Simulation summary

Calculations on HfNiGe (Pnma) (temperature: 300) with a constant relaxation time in r²SCAN with spin-orbit coupling yield a Seebeck coefficient without doping at 300 K of -42 μV/K.